## yttrium ruthenium oxide (Y₂Ru₂O₇) (space group Fd-3m), under biaxial strain of -3% in the (001) plane
optPBE-vdW results
net magnetic moment μ: 0.07 μ_B/atom